Computed values

Within RPBE//r2SCAN+rVV10, the reaction Sn* + 4 F* + Ga(NMe2)3(g) → Sn vacancy + SnF3(NMe2)(g) + GaF(NMe2)2(g) at a top Sn atom (originally bonded to 6 F) on SnF4 (001) surface (1.65 nm² cell) (remark: r2SCAN+rVV10 missed its lab check on which materials etch) is found to have an overall reaction energy per atom removed of 0.95 eV. The reaction Al* + 3 F* + 3 CH4(g) → Al vacancy + Al(CH3)3(g) + 3 HF(g) at a top Al atom (originally bonded to 4 F and 2 O) on amorphous AlOF (a-AlOF) (in a rebuilt form of the surface, 1.39 nm² cell) was studied in RPBE//r2SCAN+rVV10 (remark: r2SCAN+rVV10 missed its lab check on which materials etch; one site of one small amorphous model), where its overall reaction energy per atom removed equals 8.65 eV. Within rev-vdW-DF2//r2SCAN+rVV10, the reaction Ga* + 3 F* + H(Me2amd)(g) → Ga vacancy + GaF2(Me2amd)(g) + HF(g) (Me2amd = N,N'-dimethylacetamidinate) at a top Ga atom (originally bonded to 5 F) on GaF3(01-12) (5-fold-coordinated site) (2.01 nm² cell) (remark: r2SCAN+rVV10 missed its lab check on which materials etch) is found to have an overall reaction energy per atom removed of 3.06 eV. The reaction La* + 3 HCOOH(g) → La vacancy holding 3 H + La(HCOO)3(g) at a top La atom (originally bonded to 6 O) on adsorbate-free hexagonal La2O3(0001) surface (1.20 nm² cell) was studied in rev-vdW-DF2//r2SCAN+rVV10 (remark: r2SCAN+rVV10 missed its lab check on which materials etch), where its overall reaction energy per atom removed equals -1.25 eV. The etch reaction LaF3(s) + 2 iPrOH(g) → LaF(OiPr)2(g) + 2 HF(g) of bulk LaF3 (P-3c1) was studied in HSE06-D3(BJ)//r2SCAN+rVV10 (remark: only r2SCAN+rVV10 has a lab check's verdict), where its overall reaction energy per atom removed equals 5.57 eV. The reaction Zn* + 2 F* + 2 SiCl4(g) → Zn vacancy + ZnCl2(g) + 2 SiFCl3(g) at a top Zn atom (originally bonded to 4 F and 1 O) on fluorinated ZnO(10-10) in the wurtzite structure, 11.9×10¹⁴ F/cm² (1.34 nm² cell) was studied in r2SCAN+rVV10 (remark: this method missed its lab check on which materials etch; the surface is metastable, as it has a lower form), where its overall reaction energy per atom removed equals 0.36 eV. Within rev-vdW-DF2//r2SCAN+rVV10, the reaction Ni* + 2 F* + Sn(acac)2(g) → Ni vacancy + NiF(acac)(g) + SnF(acac)(g) at a top Ni atom (originally bonded to 5 F) on NiF2 (110) surface (1.20 nm² cell) (remark: r2SCAN+rVV10 missed its lab check on which materials etch) is found to have an overall reaction energy per atom removed of 3.15 eV. The reaction Al* + 3 F* + 3 H2(g) → Al vacancy + AlH3(g) + 3 HF(g) at a top Al atom (originally bonded to 5 F) on amorphous AlF3 (a-AlF3) (1.39 nm² cell) was studied in ωB97M-V//r2SCAN+rVV10 (remark: r2SCAN+rVV10 missed its lab check on which materials etch; one site of one small amorphous model), where its overall reaction energy per atom removed equals 9.25 eV. Within RPBE//r2SCAN+rVV10, the reaction Zr* + 4 F* + pyridine(g) → Zr vacancy + ZrF4(py)(g) (py = pyridine) at a top Zr atom (originally bonded to already come out onto the surface, 6.4 Å from its site, and has 6 F) on fluorinated monoclinic ZrO2(-111), with 18.0 F per nm² (in a rebuilt form of the surface, 1.33 nm² cell) (remark: not checked against measurements; the surface has many rebuilt forms, and lower ones may exist; the surface is metastable, as it has a lower form) is found to have an overall reaction energy per atom removed of 0.26 eV. The etch reaction ZrF4(s) + Hacac(g) → ZrF3(acac)(g) + HF(g) of ZrF4 (bulk) (C2/c) was studied in HSE06-D3(BJ)//r2SCAN+rVV10 (remark: only r2SCAN+rVV10 has a lab check's verdict), where its overall reaction energy per atom removed equals 2.06 eV. Within ωB97M-V//r2SCAN+rVV10, the reaction Hf* + 4 Cl* + 4 HCOOH(g) → Hf vacancy + Hf(HCOO)4(g) + 4 HCl(g) at a top Hf atom (originally bonded to 4 O and 3 Cl) on Cl-covered monoclinic HfO2(-111), 9.2 Cl atoms/nm² (1.31 nm² cell) (remark: r2SCAN+rVV10 missed its lab check on which materials etch; includes the strain of a crowded layer; may include a rearrangement of the surface) is found to have an overall reaction energy per atom removed of 1.50 eV. The reaction Al* + 3 F* + SiI4(g) → Al vacancy + AlF2I(g) + SiFI3(g) at a top Al atom (originally bonded to 2 O and 2 F) on amorphous Al2O3 with 7.2 F per nm² (1.11 nm² cell) was studied in RPBE//r2SCAN+rVV10 (remark: r2SCAN+rVV10 missed its lab check on which materials etch; one patch of a glass that a learned potential made; the surface is metastable, as it has a lower form), where its overall reaction energy per atom removed equals 1.54 eV. Within rev-vdW-DF2//r2SCAN+rVV10, the reaction Y* + 3 F* + 2 HCl(g) → Y vacancy + YFCl2(g) + 2 HF(g) at a top Y atom (originally bonded to 3 O and 3 F) on fluorinated bixbyite Y2O3(111), with 3.1 F per nm² (1.94 nm² cell) (remark: r2SCAN+rVV10 missed its lab check on which materials etch) is found to have an overall reaction energy per atom removed of 8.03 eV. The etch reaction SnO2(s) + 4 Hhfac(g) → Sn(hfac)4(g) + 2 H2O(g) of SnO2 (bulk) (P42/mnm) was studied in rev-vdW-DF2//r2SCAN+rVV10 (remark: only r2SCAN+rVV10 has a lab check's verdict), where its overall reaction energy per atom removed equals 0.56 eV. Within RPBE//r2SCAN+rVV10, the reaction Ga* + 3 F* + 3 HCl(g) → Ga vacancy + GaCl3(g) + 3 HF(g) at a top Ga atom (originally bonded to 3 F and 2 O) on fluorinated β-Ga2O3(010), with 11.6 F per nm² (1.37 nm² cell) (remark: r2SCAN+rVV10 missed its lab check on which materials etch; the surface is metastable, as it has a lower form) is found to have an overall reaction energy per atom removed of 1.13 eV. The reaction Hf* + 4 F* + H2(g) → Hf vacancy + HfHF3(g) + HF(g) at a top Hf atom (originally bonded to 6 F) on HfF4 (100) surface (1.52 nm² cell) was studied in r2SCAN+rVV10 (remark: this method missed its lab check on which materials etch), where its overall reaction energy per atom removed equals 5.80 eV.